compound, space group, functional, remark, net moment [μB/atom]
ZnFeRhO4, "Imma, No. 74", r2SCAN+U, -, 0.00
MgSn7Nb8O28, "C2, No. 5", r2SCANh, -, 0.00
ThPtGa3, "I4mm, No. 107", r2SCAN meta-GGA, -, 0.00
Y3BiO7, Cmcm, r2SCAN meta-GGA, -, 0.00
Hf7Te, "Fm-3m, No. 225", r2SCAN meta-GGA, -, 0.00
LiPb7Sn8Te16, "Cm, No. 8", HSEsol, -, 0.00
W9C4, "R32, No. 155", r2SCAN meta-GGA, -, 0.00
MoNi2Rh, Pmm2, r2SCAN meta-GGA, -, 0.00
α-magnesium pyrovanadate, -, r2SCAN meta-GGA, -, 0.00
Ra3Er2O5Cl2, "I4/mmm, No. 139", r2SCAN meta-GGA, 4f moments left out, 0.00
K2ZnGeSe4, "I-42m, No. 121", r2SCAN meta-GGA, -, 0.00
Cu3NbO4, "Pnma, No. 62", r2SCAN meta-GGA, -, 0.00
La27Pt17Pb, P1, r2SCAN meta-GGA, -, 0.00
ScNbO2, "P2_1/m, No. 11", r2SCAN meta-GGA, -, 0.00
Ba24MnSn7O40, "I-4, No. 82", r2SCAN meta-GGA, the magnetic order is undecided, 0.04
AuGa, "P2_1/m, No. 11", r2SCAN meta-GGA, -, 0.00
Ba4ZrO6, "I4/mmm, No. 139", r2SCAN meta-GGA, -, 0.00
YAl, Cmcm, DFT (PBEsol), the magnetic order is undecided, 0.08
Rb2Se5, "P2_12_12_1, No. 19", r2SCAN+rVV10, -, 0.00
Ta6TeSe2, "C2/m, No. 12", r2SCAN+D4, -, 0.00
Zr2CuGa3, "Cm, No. 8", r2SCAN+rVV10, -, 0.00
Nd4Mg7Ge6, "C2/m, No. 12", r2SCAN meta-GGA, 4f moments left out, 0.00
Mg2Nb2VO8, "C2/c, No. 15", r2SCAN meta-GGA, -, 0.00
Sr2N (strontium subnitride), "R-3m, No. 166", r2SCAN+rVV10, -, 0.00
K2Ca2Si2O7, "P-31m, No. 162", r2SCAN+rVV10, -, 0.00
Dy3NSe3, "Pnma, No. 62", r2SCAN+D4, 4f moments left out, 0.00
Ga12Al4AsP15, R3m, r2SCANh, -, 0.00
Sc2W3Si4, "Pnma, No. 62", r2SCAN meta-GGA, -, 0.00
cubic dititanium carbide, -, r2SCAN+rVV10, -, 0.00
Li4TiO4 (lithium orthotitanate), "Cmcm, No. 63", r2SCAN meta-GGA, -, 0.00
monoclinic NaSbS2, C2/c, r2SCAN meta-GGA, -, 0.00
La3NiPt, "R3, No. 146", r2SCAN meta-GGA, -, 0.00